| compound | system | functional | remark | result |
|---|---|---|---|---|
| the aqueous cleavage of the Si-Cl bond of Si(SiH3)3-Cl (a cluster model of silicon after a halogen's etch) by NH3 | 3 further explicit waters, etchant at 1 mol/L, associative path | DLPNO-CCSD(T)/CBS//B3LYP-D4 plus ωB97M-V/SMD solvation | this method missed its lab check; no saddle was found, so a constrained structure stands in for it | Gibbs energy of the second transition state relative to the separated reactants (Si-Cl breaks, 25 °C) 48.8 kJ/mol |
| aqueous cleavage of the Si-Si bond of SiH-Si at a corner of a ten-atom cage cut from silicon and capped with H, as on a (111) face (a cluster model of silicon) by water (helped by H3PO4) | 3 additional explicit H₂O, etchant at 1 mol L⁻¹, associative reaction path | r²SCAN-D4/SMD//B3LYP-D4 | this method missed its lab check; in ωB97M-V/SMD it lies below a neighboring minimum, so is no barrier from that side | Gibbs energy of the second transition state relative to the separated reactants (Si-Si breaks, 25 °C) 140.4 kJ/mol; Gibbs energy of the third transition state relative to the separated reactants (2 H transfers, 25 °C) 120.6 kJ/mol |
| cleavage of the Si–H bond in Si(SiH3)3-H (Si cluster model) by aqueous HF2⁻ | 1 further explicit water, etchant at 1 mol/L, associative path | LC-ωPBE-D3(BJ)/SMD//B3LYP-D4 | this method missed its lab check; no saddle was found, so a constrained structure stands in for it; with so few waters the separated reactants lie too high, so the etchant seems too reactive | Gibbs energy of the second transition state relative to the separated reactants (Si-H breaks and H transfer, 25 °C) 97.1 kJ/mol |
| aqueous cleavage of the Sn-O bond of Sn(CH3)2(OH)-OSn(OH)2CH3 (a cluster model of a tin-oxo resist) by H2O2 (keeping its O-O bond) | 3 added explicit waters, c(etchant) = 1 mol/L, via initial addition of the new group to the metal | ωB97M-V/C-PCM//B3LYP-D4 | this method missed its lab check; no saddle was found, so a constrained structure stands in for it; includes the metal's uptake of water; the metal may hold too few waters; forms with a further bridge, which can be much lower, were left out | Gibbs energy of the second transition state relative to the separated reactants (Sn-O breaks, 25 °C) 4.4 kJ/mol |